PBEsol0 predicts that Cr1 Cs1 O6 Te1 (space group P312) (under an applied pressure of 5 GPa) has a highest spin moment of any atom of 1.147 μ_B.
LAK gives Cd1 Mn1 O5 Sr2 (space group Immm) (remark: not the ground state) a highest spin moment of any atom of 2.809 μ_B.
HSE gives Mo1 O4 P1 (space group Cmcm) (under an applied pressure of 15 GPa) (remark: not the ground state) a highest spin moment of any atom of 2.600 μ_B.
GGA-PBEsol gives Cd1 Mn1 S2 (space group R3m) (remark: not the ground state; doubtful: two programs disagree under PBEsol) a highest spin moment of any atom of 4.281 μ_B.
HSE predicts that Cd1 Mn3 Se2 Te2 (space group R3m) (under an applied pressure of 2 GPa) (remark: not the ground state) has a highest spin moment of any atom of 4.643 μ_B.
SCAN gives K1 Mo1 O6 Os1 (space group P312) a highest spin moment of any atom of 2.018 μ_B.
GGA-PBEsol gives Ag9 Ni1 Ta2 (space group P4/mmm) (in the unit cell of Ta2Pt9Ni) (remark: doubtful) a highest spin moment of any atom of 0.499 μ_B.
PBE0 gives C1 Na1 O5 Pu1 (space group P6_3/mmc) (ε_biax = +3.6% in the (11-20) plane, all other strains zero) a highest spin moment of any atom of 2.432 μ_B.